{"formula": "HfZrO₄", "sg": "Pc, monoclinic", "case": "nitrogen-silicon pair (N_O–Si_Hf), polar orthorhombic phase, Hf and Zr in alternate (001) planes, charge -1, at a 4-fold site of O, C1 symmetry, atom: the defect's Si, with 3 O, 1 N and 1 Zr as neighbours", "xc": "r2SCAN meta-GGA", "largest eigenvalue of the on-site force-constant matrix (all other atoms held fixed) [eV/Å²]": 50.9, "middle eigenvalue of the on-site force-constant matrix with all other atoms held fixed [eV/Å²]": 41.1, "self-force constant along the softest principal axis with the rest of the lattice frozen [eV/Å²]": 23.9}
{"formula": "cubic Y₂O₃", "sg": "Ia3̄, cubic", "case": "aluminum-hafnium pair (Al_Y–Hf_Y), charge -1, C1 symmetry, atom: the defect's Al, with 2 O as neighbours", "xc": "r2SCAN meta-GGA", "largest eigenvalue of the on-site force-constant matrix (all other atoms held fixed) [eV/Å²]": 23.5, "middle eigenvalue of the on-site force-constant matrix with all other atoms held fixed [eV/Å²]": 13.5, "self-force constant along the softest principal axis with the rest of the lattice frozen [eV/Å²]": 5.36}
{"formula": "wurtzite AlN", "sg": "P63mc", "case": "B on Al's site next to Ca on Al's site, charge 0, Cs symmetry, atom: the defect's B, with 3 N as neighbours", "xc": "r2SCAN meta-GGA", "largest eigenvalue of the on-site force-constant matrix (all other atoms held fixed) [eV/Å²]": 36.5, "middle eigenvalue of the on-site force-constant matrix with all other atoms held fixed [eV/Å²]": 24.6, "self-force constant along the softest principal axis with the rest of the lattice frozen [eV/Å²]": 17.0}
{"formula": "GaN", "case": "calcium-fluorine pair (Ca_Ga–F_N), charge +1, Cs symmetry, atom: the defect's F, with 3 Ga and 1 Ca as neighbours", "xc": "r2SCAN meta-GGA", "largest eigenvalue of the on-site force-constant matrix (all other atoms held fixed) [eV/Å²]": 9.23, "middle eigenvalue of the on-site force-constant matrix with all other atoms held fixed [eV/Å²]": 5.03, "self-force constant along the softest principal axis with the rest of the lattice frozen [eV/Å²]": 3.74}
{"formula": "4H-SiC", "sg": "P6₃mc, hexagonal", "case": "boron-beryllium pair (B_Si–Be_Si), 4H polytype, charge -1, C1 symmetry, atom: the defect's B, with 4 C as neighbours", "xc": "r2SCAN meta-GGA", "largest eigenvalue of the on-site force-constant matrix (all other atoms held fixed) [eV/Å²]": 24.5, "middle eigenvalue of the on-site force-constant matrix with all other atoms held fixed [eV/Å²]": 17.3, "self-force constant along the softest principal axis with the rest of the lattice frozen [eV/Å²]": 7.46}
{"formula": "rhombohedral LaAlO₃", "sg": "R3̄c, rhombohedral", "case": "magnesium-nitrogen pair (Mg_Al–N_O), charge +4, C1 symmetry, atom: the defect's Mg, with 5 O as neighbours", "xc": "r2SCAN meta-GGA", "largest eigenvalue of the on-site force-constant matrix (all other atoms held fixed) [eV/Å²]": 18.2, "middle eigenvalue of the on-site force-constant matrix with all other atoms held fixed [eV/Å²]": 18.0, "self-force constant along the softest principal axis with the rest of the lattice frozen [eV/Å²]": 16.4}
{"formula": "zinc-blende SiGe", "case": "boron-antimony pair (B_Ge–Sb_Si), an ordered alloy, charge 0, C3v symmetry, atom: the defect's B, with 3 Si and 1 Sb as neighbours", "xc": "r2SCAN meta-GGA", "largest eigenvalue of the on-site force-constant matrix (all other atoms held fixed) [eV/Å²]": 13.0, "middle eigenvalue of the on-site force-constant matrix with all other atoms held fixed [eV/Å²]": 13.0, "self-force constant along the softest principal axis with the rest of the lattice frozen [eV/Å²]": 9.80}
{"formula": "α-quartz SiO₂", "sg": "P3₂21, trigonal", "case": "sulfur on the oxygen site (S_O), charge 0, C1 symmetry, atom: the defect's S, with 2 Si as neighbours", "xc": "r2SCAN meta-GGA", "largest eigenvalue of the on-site force-constant matrix (all other atoms held fixed) [eV/Å²]": 27.8, "middle eigenvalue of the on-site force-constant matrix with all other atoms held fixed [eV/Å²]": 16.7, "self-force constant along the softest principal axis with the rest of the lattice frozen [eV/Å²]": 3.05}
{"formula": "corundum (Al₂O₃)", "case": "silicon-oxygen pair (Si_Al–Oᵢ), charge -3, C1 symmetry, atom: the defect's O, with 4 Al and 1 O as neighbours", "xc": "r2SCAN meta-GGA", "remark": "may depend on the cell's size and k-points", "largest eigenvalue of the on-site force-constant matrix (all other atoms held fixed) [eV/Å²]": 30.5, "middle eigenvalue of the on-site force-constant matrix with all other atoms held fixed [eV/Å²]": 21.5, "self-force constant along the softest principal axis with the rest of the lattice frozen [eV/Å²]": 17.3}
{"formula": "Ge", "case": "silicon-silicon pair (Si_Ge–Si_Ge), at the measured lattice, charge 0, D3d symmetry, atom: one of the defect's two Si, with 1 Si and 3 Ge as neighbours", "xc": "r2SCAN meta-GGA", "largest eigenvalue of the on-site force-constant matrix (all other atoms held fixed) [eV/Å²]": 12.8, "middle eigenvalue of the on-site force-constant matrix with all other atoms held fixed [eV/Å²]": 12.2, "self-force constant along the softest principal axis with the rest of the lattice frozen [eV/Å²]": 12.2}
{"formula": "2H-MoS₂", "case": "nitrogen-vacancy pair (N_S–Vac_S), 2H polytype, at the measured lattice, charge 0, Cs but nearly C3v symmetry, atom: the defect's N, with 3 Mo as neighbours", "xc": "r2SCAN meta-GGA", "largest eigenvalue of the on-site force-constant matrix (all other atoms held fixed) [eV/Å²]": 23.0, "middle eigenvalue of the on-site force-constant matrix with all other atoms held fixed [eV/Å²]": 22.5, "self-force constant along the softest principal axis with the rest of the lattice frozen [eV/Å²]": 9.15}
{"formula": "monoclinic ZrO₂", "sg": "P2₁/c, monoclinic", "case": "nitrogen-nitrogen pair (N_O–N_O), charge +2, at a 3-fold site of O, C1 symmetry, atom: one of the defect's two N, with 1 N and 3 Zr as neighbours", "xc": "r2SCAN meta-GGA", "remark": "the ground state's spin is unsure", "largest eigenvalue of the on-site force-constant matrix (all other atoms held fixed) [eV/Å²]": 56.8, "middle eigenvalue of the on-site force-constant matrix with all other atoms held fixed [eV/Å²]": 11.5, "self-force constant along the softest principal axis with the rest of the lattice frozen [eV/Å²]": 8.39}
{"formula": "AlAs", "case": "beryllium-oxygen pair (Be_Al–O_As), charge 0, C3v symmetry, atom: the defect's O, with 3 Al as neighbours", "xc": "r2SCAN meta-GGA", "largest eigenvalue of the on-site force-constant matrix (all other atoms held fixed) [eV/Å²]": 10.4, "middle eigenvalue of the on-site force-constant matrix with all other atoms held fixed [eV/Å²]": 10.4, "self-force constant along the softest principal axis with the rest of the lattice frozen [eV/Å²]": 5.79}
{"formula": "cuprite (Cu₂O)", "case": "nitrogen-vacancy pair (N_O–Vac_O), charge -1, Cs but nearly C3v symmetry, atom: the defect's N, with 4 Cu as neighbours", "xc": "r2SCAN meta-GGA", "remark": "the structure may be metastable in r2SCAN", "largest eigenvalue of the on-site force-constant matrix (all other atoms held fixed) [eV/Å²]": 22.5, "middle eigenvalue of the on-site force-constant matrix with all other atoms held fixed [eV/Å²]": 21.3, "self-force constant along the softest principal axis with the rest of the lattice frozen [eV/Å²]": 20.6}
{"formula": "rutile SnO₂", "sg": "P4₂/mnm, tetragonal", "case": "nitrogen-vacancy pair (N_O–Vac_O), charge +1, Cs but nearly C2v symmetry, atom: the defect's N, with 3 Sn as neighbours", "xc": "r2SCAN meta-GGA", "largest eigenvalue of the on-site force-constant matrix (all other atoms held fixed) [eV/Å²]": 32.8, "middle eigenvalue of the on-site force-constant matrix with all other atoms held fixed [eV/Å²]": 22.4, "self-force constant along the softest principal axis with the rest of the lattice frozen [eV/Å²]": 2.97}
{"formula": "zinc-blende ZnS", "case": "aluminum-hydrogen pair (Al_Zn–Hᵢ), charge 0, C3v symmetry, atom: the defect's Al, with 1 H and 4 S as neighbours", "xc": "r2SCAN meta-GGA", "largest eigenvalue of the on-site force-constant matrix (all other atoms held fixed) [eV/Å²]": 12.1, "middle eigenvalue of the on-site force-constant matrix with all other atoms held fixed [eV/Å²]": 12.1, "self-force constant along the softest principal axis with the rest of the lattice frozen [eV/Å²]": 11.2}
{"formula": "beta-Si₃N₄", "sg": "P6₃/m, hexagonal", "case": "boron-phosphorus pair (B_Si–P_Si), charge +1, C1 symmetry, atom: the defect's B, with 4 N as neighbours", "xc": "r2SCAN meta-GGA", "remark": "the defect has a further local mode, which wasn't calculated", "largest eigenvalue of the on-site force-constant matrix (all other atoms held fixed) [eV/Å²]": 24.7, "middle eigenvalue of the on-site force-constant matrix with all other atoms held fixed [eV/Å²]": 19.0, "self-force constant along the softest principal axis with the rest of the lattice frozen [eV/Å²]": 10.6}
{"formula": "GaAs", "case": "selenium-hydrogen pair (Se_As–Hᵢ), charge 0, C3v symmetry, atom: the defect's H, with 1 Ga as neighbours", "xc": "r2SCAN meta-GGA", "largest eigenvalue of the on-site force-constant matrix (all other atoms held fixed) [eV/Å²]": 10.8, "middle eigenvalue of the on-site force-constant matrix with all other atoms held fixed [eV/Å²]": 2.09, "self-force constant along the softest principal axis with the rest of the lattice frozen [eV/Å²]": 2.07, "harmonic ZPE(H) − ZPE(D) [meV]": 58}
{"formula": "ZnSe", "case": "lithium-vacancy pair (Li_Zn–Vac_Se), charge +1, C3v symmetry, atom: the defect's Li, with 3 Se as neighbours", "xc": "r2SCAN meta-GGA", "remark": "the structure may be metastable in r2SCAN", "largest eigenvalue of the on-site force-constant matrix (all other atoms held fixed) [eV/Å²]": 4.61, "middle eigenvalue of the on-site force-constant matrix with all other atoms held fixed [eV/Å²]": 4.59, "self-force constant along the softest principal axis with the rest of the lattice frozen [eV/Å²]": 0.95}
{"formula": "2H-WSe2", "sg": "P63/mmc", "case": "N on Se's site next to a vacancy of Se, 2H polytype, at the measured lattice, charge -1, C1 symmetry, atom: the defect's N, with 3 W as neighbours", "xc": "r2SCAN meta-GGA", "remark": "the ground state's spin is unsure", "largest eigenvalue of the on-site force-constant matrix (all other atoms held fixed) [eV/Å²]": 18.2, "middle eigenvalue of the on-site force-constant matrix with all other atoms held fixed [eV/Å²]": 17.0, "self-force constant along the softest principal axis with the rest of the lattice frozen [eV/Å²]": 14.5}
{"formula": "InP", "case": "phosphorus-sulfur pair (P_In–S_P), charge +1, C3v symmetry, atom: the defect's S, with 3 In as neighbours", "xc": "r2SCAN meta-GGA", "remark": "further local modes may be missing", "largest eigenvalue of the on-site force-constant matrix (all other atoms held fixed) [eV/Å²]": 9.50, "middle eigenvalue of the on-site force-constant matrix with all other atoms held fixed [eV/Å²]": 9.49, "self-force constant along the softest principal axis with the rest of the lattice frozen [eV/Å²]": 2.89}
{"formula": "hexagonal GeO₂", "case": "fluorine-silicon pair (F_O–Si_Ge), charge +1, C1 symmetry, atom: the defect's Si, with 1 F and 3 O as neighbours", "xc": "r2SCAN meta-GGA", "largest eigenvalue of the on-site force-constant matrix (all other atoms held fixed) [eV/Å²]": 49.7, "middle eigenvalue of the on-site force-constant matrix with all other atoms held fixed [eV/Å²]": 47.2, "self-force constant along the softest principal axis with the rest of the lattice frozen [eV/Å²]": 45.7}
{"formula": "ZrSiO4", "sg": "I41/amd", "case": "interstitial H next to interstitial H, charge 0, C2 symmetry, atom: the other of the defect's two H, with 1 H and 1 Zr as neighbours", "xc": "r2SCAN meta-GGA", "largest eigenvalue of the on-site force-constant matrix (all other atoms held fixed) [eV/Å²]": 37.3, "middle eigenvalue of the on-site force-constant matrix with all other atoms held fixed [eV/Å²]": 3.67, "self-force constant along the softest principal axis with the rest of the lattice frozen [eV/Å²]": 2.32, "harmonic ZPE(H) − ZPE(D) [meV]": 74}
{"formula": "CuAu-I ordered InGaAs₂", "sg": "P4̄m2, tetragonal", "case": "sulfur-zinc pair (S_As–Zn_Ga), In and Ga in alternate (001) planes (the real alloy is mostly random), charge 0, Cs symmetry, atom: the defect's S, with 1 Ga, 1 Zn and 2 In as neighbours", "xc": "r2SCAN meta-GGA", "largest eigenvalue of the on-site force-constant matrix (all other atoms held fixed) [eV/Å²]": 7.31, "middle eigenvalue of the on-site force-constant matrix with all other atoms held fixed [eV/Å²]": 6.49, "self-force constant along the softest principal axis with the rest of the lattice frozen [eV/Å²]": 4.69}